Cs₄Na₃Ac₇O₁₄ (R3̄m) | r2SCAN | density: 6.98 g/cm³ | energy above competing phases: 34 meV/atom | cohesive energy: 5.24 eV/atom
GdThRu₆B₄ (Pmmm) | LDA | depth of absorption at 30.4 nm by TDDFT: 20.6 nm | depth of absorption at 58.4 nm by TDDFT: 6.0 nm | reflectance at 30.4 nm by TDDFT: 1.16 % | reflectance at 58.4 nm by TDDFT: 19.2 %
nepheline (NaAlSiO₄) (P6₃) | r²SCAN+rVV10 | density: 2.78 g/cm³ | energy above competing phases: 30 meV/atom | cohesive energy: 5.98 eV/atom [observed: density 2.6 g/cm³ (nepheline, printed as specific gravity)]
In2TiO5 (Pnma) | r²SCAN, of the electrons alone, at long wavelengths | refractive index: 2.231 | birefringence: 0.127
Lu₃In₃GeF₂₂ (R3̄) | HSE06 | calculated least direct gap: 7.10 eV
Na2HfF6 (P21/c) | r2SCAN | volume: 13.1 Å³ per atom
GaOF (Pna2₁) | r²SCAN+D4 | volume: 10.0 Å³ per atom
Ba6PdPt (P312) | r2SCAN | net magnetic moment: 0.00 μB per atom